Within r²SCAN, a Ga vacancy near the interface of SiO2 on GaN(1-100) (0.6 Å into the GaN from interface 2, at a site bonded to 3 N + 1 O) (remark: one site in one model; one charge is only metastable; includes a wider rearrangement of the stack; not converged with the cell's size; the same calculation in HSE06 missed its lab check) is found to have an ε(0/-1) − E_VBM, GaN of 2.76 eV and an ε(0/-3) − E_VBM, GaN of 2.37 eV.